{"formula": "W-doped Rh Σ5 (210)[001] symmetric tilt grain boundary (fcc)", "case": "X_Rh substitutional at the GB, distance to GB plane 3.6 Å, one X atom per 0.81 nm²", "xc": "DFT-r2SCAN", "remark": "this method missed its lab check", "impurity segregation energy with respect to the substitutional position in bulk Rh (negative = attractive) [eV]": 0.09}
{"formula": "a-InGaZnO₄", "case": "H atom (neighbours Zn at 1.98 Å (which has 4 O); nearest O at 2.37 and 2.39 Å) with the most spin in its sphere at interstitial H (charge 0; as H on metal; nearest metals Zn at 2.0 Å, Ga at 2.3 Å, Ga at 2.5 Å, Zn at 2.6 Å and Zn at 2.7 Å)", "xc": "HSE06 on r2SCAN geometries", "remark": "a learned potential made the glass; the structure isn't a minimum in HSE06; this form is never the stable one in HSE06", "site-projected s spin magnetisation (PAW sphere) [electrons]": 0.309}
{"formula": "monoclinic (P21/c) HfO2 with Sr on 3.12% of the cation sites and compensating vacancies on 1.56% of the O sites", "case": "clamped to the polar phase's (001) plane at -1% biaxial strain, in its own lowest orientation, one quasi-random Hf31SrO63 cell", "xc": "r2SCAN+rVV10", "remark": "not checked against measurements", "mean static k value at fixed strain": 17.0, "static ε^S_33 in the film frame, long axis along the normal and twofold axis in the plane": 14.7, "mean electronic dielectric constant": 4.56, "lowest principal static dielectric constant at constant strain": 14.3, "intermediate principal value of the clamped static dielectric tensor": 18.0, "largest eigenvalue of the static dielectric tensor at fixed strain": 18.6}
{"formula": "amorphous Al₂O₃ with 7.2 OH/nm²", "case": "reaction OH* + nPrCOOH → C4H7O2* + H2O (nPrCOOH = butanoic acid), A = 1.11 nm² per cell", "xc": "optB88-vdW//r2SCAN+rVV10", "remark": "r2SCAN+rVV10 missed its lab check on barriers; one patch of a glass that a learned potential made; the slab has a lower form", "activation energy from the adsorbed state [eV]": 0.52, "apparent barrier (transition state vs. separated reactants) [eV]": -1.04}
{"formula": "silicon-I", "case": "vanadium at a substitutional site, charge -1, spin 1, about Td symmetry, nucleus: V with 4 Si at 2.44 to 2.45 Å, part of the defect and with the most spin", "xc": "PBEsol on HSE06 geometries", "remark": "transition-metal guests' couplings missed their lab check; the orbital term is left out, and may be large", "Fermi contact contribution to the ⁵¹V hyperfine coupling [MHz]": -22.8, "dipolar ⁵¹V hyperfine coupling T (A∥ = a_iso + 2T) [MHz]": 0.00}
{"formula": "cuprostibite (dicopper antimonide)", "case": "at the r2SCAN equilibrium geometry", "xc": "r2SCAN + SOC", "ballistic-limit conductance per cross-sectional area, current crossing the (001) plane [×10¹⁵ S/m²]": 0.540, "ballistic-limit conductance per cross-sectional area, current crossing the (100) plane [×10¹⁵ S/m²]": 0.670, "ballistic-limit conductance per cross-sectional area, current crossing the (110) plane [×10¹⁵ S/m²]": 0.658, "ballistic-limit conductance per cross-sectional area, current crossing the (101) plane [×10¹⁵ S/m²]": 0.628, "ballistic-limit conductance per cross-sectional area, current crossing the (111) plane [×10¹⁵ S/m²]": 0.635}
{"formula": "a-HfO₂ surface, no adsorbates", "case": "etch step *Hf + *OH + HF(g) → *Hf-F + H2O(g) (HF turning OH into H2O; once the site has reacted with 1 HF), surface area of 1.19 nm² per cell", "xc": "rev-vdW-DF2//r2SCAN+rVV10", "remark": "not checked against measurements; one patch of a glass that a learned potential made", "activation barrier relative to the adsorbed state [eV]": 0.14, "energy of the transition state relative to the isolated reactants [eV]": -0.30, "transition-state energy relative to the adsorbed products [eV]": 0.21, "max_(i<j) (E_j − E_i) along the reaction path, including desorption [eV]": 0.43}
{"formula": "H-covered In0.5Ga0.5P(001)-2×2", "case": "band of the P-P stretch of PH2 bonded to P (mixed with the motion of the slab's own bonds; one mode per cell) at the reacting site after the step PH3(g) + H* → PH2* + H2(g) (at a surface P atom; with one H on each dimer), in-plane cell area of 1.3 nm²", "xc": "rev-vdW-DF2", "remark": "not checked against measurements; the product may have lower forms", "surface-normal component of the infrared intensity per cell [km/mol]": 0.0}
{"formula": "periclase (magnesium oxide)", "case": "phosphorus interstitial", "xc": "DFT-r2SCAN", "remark": "the guest may have taken a host atom's site; this charge state isn't settled", "Bader charge of the P atom in charge state -3 [e]": -2.36}
{"formula": "amorphous SiO2", "case": "reaction Si-O + HF → Si-F + H-O of one molecule with one Si-O bond, at one 1.63 Å bond picked as typical, with the attacked Si bonded to 4 O, and the leaving O to 2 Si at an angle of 128° to the bond", "xc": "r2SCAN on r2SCAN+rVV10 geometries", "remark": "not checked against measurements; a learned potential made the glass", "pre-reactive complex energy relative to the separated reactants (free molecule and empty glass) [eV]": -0.32}
{"formula": "Ge (Fd-3m) with Ga on 3.12% of the Ge sites (1.4×10²¹ cm⁻³)", "case": "periodic array of neutral dopants, at the undoped r2SCAN lattice, no spin-orbit coupling, conduction band edge taken at L", "xc": "LAK on r2SCAN geometries", "remark": "not checked against measurements", "E_VBM − E_F [eV]": 0.473, "Fermi level position below the conduction band minimum [eV]": 1.184}
{"formula": "slab model of the tetragonal Hf₀.₅Zr₀.₅O₂ (110) surface (P42/nmc, free-standing, 6 cation layers)", "case": "indices in the a, b, c = 3.6, 3.6, 5.2 Å setting, Hf/Zr alternating plane by plane, after adsorption of 2 NH₃ per side per 26 Å² cell", "xc": "r2SCAN+rVV10", "remark": "not checked against measurements; it may have no barrier to the lower form; only metastable", "average M–NH₂ bond length for surface NH₂ coordinated to 2 cations [Å]": 2.25, "average q_Bader of surface NH₂ bound to 2 cations [e]": -0.59, "average M–NH₃ bond length for surface NH₃ coordinated to 1 cation [Å]": 2.44, "average Bader charge per surface NH₃ with 1 cation neighbor [e]": 0.05, "average bond length of 2-fold coordinated surface O [Å]": 2.06, "mean QTAIM charge of surface O with 2 nearest-neighbour cations [e]": -1.29}
{"formula": "β-Si₃N₄(0001) with 6.0 NH₂/nm² and 6.0 NH/nm²", "case": "band of the C-H stretch of CH3 bonded to N (the higher in wavenumber of 2 such; 2 modes per cell) at the reacting site after the step N-H* + SiMe3(NMe2) → N-SiMe2(NMe2)* + CH4, in-plane cell area of 1.5 nm²", "xc": "DFT-PBEsol", "remark": "not checked against measurements; the product may have lower forms; rough, from few k-points", "IR intensity per cell summed over both in-plane directions [km/mol]": 110}
{"formula": "Rh–PH₃ bond cleavage in gas-phase Rh(PH₃)", "xc": "ωB97M-V//ωB97X-D3(BJ)", "remark": "not checked against measurements; a ground state's spin is unsure; an atom's spin-orbit lowering may be too small", "BDE(0 K) [eV]": 1.90}
{"formula": "Zn-Nb co-doped h-BN-like GaN (33.3% Zn, 16.7% Nb of cation sites), constrained to be planar", "case": "fully relaxed, single Ga₂₄Zn₁₆Nb₈N₄₈ SQS", "xc": "r2SCAN+rVV10", "Ga effective coordination number": 3.9, "mean bond length of gallium atoms [Å]": 1.967, "Nb effective coordination number": 4.1, "mean bond length of niobium atoms [Å]": 1.990, "Zn effective coordination number": 3.5, "mean bond length of zinc atoms [Å]": 2.016}
{"formula": "the reaction HCOOH* → HCO* + OH* on Ru(0001) precovered with 9.8 CO per nm²", "case": "1.02 nm² cell", "xc": "harmonic transition-state theory on optB88-vdW//rev-vdW-DF2", "remark": "the same calculation in rev-vdW-DF2 missed its lab check on clean surfaces' barriers; the barrier may be too high, as the path starts above the reactants' lowest state; any barrier to entering the layer is left out", "log10 of the reactive sticking probability at 300 °C, assuming no blocking by the layer": -3.7}
{"formula": "bare W(110) slab", "case": "MoCl5 adsorbed on a full inhibitor layer of (dimethylamino)dimethyl(octyl)silane (bound by SiMe2(nOct)(NMe2) → SiC11H26N* + CH3*; 1.3 per nm²), less one molecule per cell,, lateral cell area 1.48 nm², under 10 Pa of gas", "xc": "transition-state theory on rev-vdW-DF2//r2SCAN+rVV10", "remark": "not checked against measurements; the inhibitors move aside, over an unknown barrier; with estimated vibrations", "common logarithm of the fraction of sites occupied by the intact molecule at equilibrium at 400 °C, disregarding reactions": 0.0}
{"formula": "amorphous indium gallium oxide (In:Ga = 1:2 in atomic ratio) with interstitial hydrogen", "case": "simulation cell of 180 atoms, sample ID 2", "xc": "HISS", "remark": "a learned potential made the glass; the activation energy is too high, to judge by measurements", "E_m (long-range, from the deepest site), q = +1 [eV]": 1.41}
{"formula": "gas-phase reaction RuF5 → RuF4 + F", "xc": "CCSD(T)//PBE0-D3(BJ)", "remark": "not checked against measurements", "molar enthalpy of reaction at 298 K [kJ mol⁻¹]": 232.3}
{"formula": "Si dangling bond back-bonded to three C atoms near the interface of SiO₂ on the polar (0001) and (000-1) faces of 4H-SiC", "case": "0.8 Å into the 4H-SiC from interface 1, the Si face, (0001), of 4H-SiC against SiO2, total charge 0, reaction: Si-H + NH3 → Si-NH2 + H2", "xc": "RPBE", "remark": "one path at one site in one model; the bonds that change differ from those named; not checked against measurements", "reaction energy [eV]": 0.06}
{"formula": "Si₃₆N₂₂C₂₈H₅₄ model of a-SiCN:H at 39 at% H", "case": "reaction Si-C + NH3 → Si-NH2 + H-C of one molecule with one Si-C bond, single site chosen for a low-energy transition state: bond length 1.92 Å, Si under attack with 2 N and 2 C neighbors, departing C with 1 H and 3 Si neighbors and angles to the bond of 93°, 102° and 146°", "xc": "r2SCAN+rVV10", "remark": "this method missed its lab check on reaction energies; the glass is a bond-switching model", "reaction energy relative to the gas-phase molecule and the pristine glass (negative = exothermic) [eV]": -0.58}
{"formula": "AlCl* → Al* + Cl* step on the (110) surface of IrAl with mixed Al/Ir termination", "xc": "harmonic transition-state theory on optB88-vdW//rev-vdW-DF2", "remark": "the same calculation in rev-vdW-DF2 missed its lab check on barriers", "log10(k_f/s⁻¹) at 200 °C": 0.0, "log10(k_f/s⁻¹) at 300 °C": 2.1, "log10(k_f/s⁻¹) at 400 °C": 3.6, "common logarithm of the rate constant of the back reaction in s⁻¹ per site, at 300 °C and unit coverages": 11.7, "log10 of the reaction probability per incident gas molecule at 300 °C": 0.0}
{"formula": "zirconium trialuminide (Al₃Zr)", "sg": "I4/mmm", "case": "hydrogen interstitial, D0₂₃ structure", "xc": "PBEsol + defect scattering theory", "remark": "not checked against measurements", "direction-averaged residual resistivity per atomic percent in the dilute limit [μΩ cm per at.%]": 2.57}
{"formula": "[Sc(C₂H₅O₇P₂)(OH)(H₂O)₃]⁻ anion in water", "case": "distorted octahedral, singlet, ligand bound by 2 phosphoryl O, protonated at alcohol O and phosphoryl O; ligand, in any protonation state: 1-hydroxyethane-1,1-diphosphonate", "xc": "B3LYP-D4/C-PCM with no outer waters", "O–H bond length for the most positively charged H [Å]": 0.970, "ZPE [kJ mol⁻¹]": 476.0, "coordination number of the Sc center": 6}